Task: estimate the r2SCAN+rVV10 with HSE06 band edges result for tetragonal PbTiO3(100) covered by tetragonal PdHg(110) (remark: this method failed a lab check: a barrier's change between two metals on one substrate).
Answer: n-type barrier height 0.416 eV and p-type barrier height 2.44 eV

Q: What does r²SCAN give for the CdSe(000-1)–Ca interface?
A: The interface energy E_int is -3.99 J/m².

Q: What does r2SCAN+rVV10 give for Pd(001)/ZrO2(111) (baddeleyite type) (remark: this method failed a lab check: a work of adhesion's change between two substrates)?
A: The work of interfacial separation per unit area is 1.32 J/m², the metal–substrate work of adhesion W_a (not exceeding 2σ_metal) is 1.32 J/m² and the θ_c is 112 °.

Task: estimate the r2SCAN+rVV10 result for Ru(0001)/Sn-terminated 211 MAX-structured Zr2SnC(0001).
Answer: work of interfacial separation per unit area 3.71 J/m², metal–substrate work of adhesion W_a (not exceeding 2σ_metal) 3.71 J/m², θ_c 81.7 ° and interface spacing 2.30 Å

Task: estimate the r2SCAN+rVV10 result for the hexagonal MgB2(10-10)/fluorite ThO2(111) interface, coincidence cell 2.
Answer: closest atomic contact across the interface 1.50 Å and interface dipole (ID) 1.85 eV

Task: estimate the r2SCAN+rVV10 result for the cubic ErSb(100)/tetragonal Zr3GeO8(001) interface.
Answer: closest atomic contact across the interface 2.03 Å and interface dipole (ID) -0.177 eV

Q: What does r2SCAN+rVV10 give for Fd-3m YRh2(100) on Fm-3m Al(100)?
A: The interface separation energy is 4.07 J/m², the closest atomic contact across the interface is 2.37 Å and the Φ(YRh2) − Φ(Al) is 0.0475 eV.

Q: What does r2SCAN+rVV10 give for Pt(001) on TiO2(101) (anatase structure)?
A: The interface spacing is 1.87 Å.

Task: estimate the r2SCAN with hybrid band edges result for the amorphous NbO1.82N0.45–4H-SiC interface (remark: a learned potential made the glass; this method failed a lab check: barrier for electrons).
Answer: conduction band offset (CBO, NbO1.82N0.45 relative to 4H-SiC) -0.713 eV

Q: What does r2SCAN+rVV10 with HSE06 band edges give for cubic InP(110) with an orthorhombic ScAlO3(100) overlayer?
A: The valence band offset E_v(ScAlO3) − E_v(InP) is -3.25 eV and the conduction band offset E_c(ScAlO3) − E_c(InP) is 1.90 eV.

Task: estimate the r²SCAN result for the GaAs(110)–ScSi interface.
Answer: interface energy E_int -0.376 J/m²

Q: What does r2SCAN+rVV10 give for the trigonal CaZn2P2(0001)/cubic SrF2(111) interface?
A: The interface separation energy is 0.898 J/m², the closest atomic contact across the interface is 2.13 Å and the interface dipole (ID) is 1.45 eV.

Q: What does r2SCAN+rVV10 give for the Bi2SeS2 bilayer?
A: The normal stiffness is 38.8 GPa/nm, the shear stiffness is 17.3 GPa/nm and the interlayer gap between outermost atomic planes is 2.75 Å.

Q: What does r2SCAN+rVV10 with HSE06 band edges give for cubic In2O3(110) with a cubic Cu3VS4(110) overlayer?
A: The valence band offset E_v(Cu3VS4) − E_v(In2O3) is 1.99 eV and the conduction band offset E_c(Cu3VS4) − E_c(In2O3) is 1.38 eV.

Task: estimate the r2SCAN+rVV10 result for the HfGeTe4 bilayer (remark: this method failed a lab check: work of separation).
Answer: separation work 0.356 J/m²

Task: estimate the r2SCAN+rVV10 with HSE06 band edges result for monoclinic HfO2(11-1) with a tetragonal Ca4As2O(001) overlayer.
Answer: valence band offset E_v(Ca4As2O) − E_v(HfO2) 3.40 eV and conduction band offset E_c(Ca4As2O) − E_c(HfO2) -0.403 eV

Q: What does r2SCAN+rVV10 give for P-6m2 NbN(10-12) on Pmn21 AgCd2GaS4(100) (remark: this method failed a lab check: work of separation)?
A: The interface separation energy is 2.66 J/m².

Task: estimate the r2SCAN+rVV10 result for the D022 NbGa3(001)/antifluorite Be2C(111) interface.
Answer: closest atomic contact across the interface 2.32 Å and interface dipole (ID) 1.23 eV

Q: What does r2SCAN+rVV10 give for the cubic ZnAl2O4(110)/cubic ZnSe(110) interface?
A: The interface separation energy is 1.03 J/m², the closest atomic contact across the interface is 1.96 Å and the interface dipole (ID) is -0.266 eV.

Task: estimate the r²SCAN result for the interface between Ru3Lu and amorphous HfSiO4 (remark: a learned potential made the glass).
Answer: separated-electrode WF 2.97 eV and work per unit area to separate the interface without relaxation 2.10 J/m²

Task: estimate the r2SCAN+rVV10 result for the tetragonal YSi2(001)/fcc Pd(100) interface.
Answer: interface separation energy 5.41 J/m², closest atomic contact across the interface 2.33 Å and Φ(YSi2) − Φ(Pd) -0.710 eV

Q: What does r2SCAN+rVV10 with HSE06 band edges give for tetragonal Si3Ge(210) [diamond structure (310)] covered by tetragonal ZrH2(101) (remark: this method failed a lab check: a barrier's change between two metals on one substrate)?
A: The n-type barrier height is 0.487 eV and the p-type barrier height is 0.338 eV.

Q: What does HSE06+SOC give for the Si0.25Ge0.75/Si interface on a (001) Si0.5Ge0.5 substrate?
A: The conduction band offset E_c(Si) − E_c(Si0.25Ge0.75) is -0.582 eV, the valence band offset E_v(Si0.25Ge0.75) − E_v(Si) is 0.527 eV, the calculated bandgap of Si0.25Ge0.75 is 0.848 eV and the calculated bandgap of Si is 0.793 eV.

Task: estimate the r2SCAN+rVV10 result for Nb(110)/rhombohedral perovskite-structured LaAlO3(11−20) (remark: this method failed a lab check: a work of adhesion's change between two substrates).
Answer: work of interfacial separation per unit area 1.95 J/m², metal–substrate work of adhesion W_a (not exceeding 2σ_metal) 1.95 J/m² and θ_c 102 °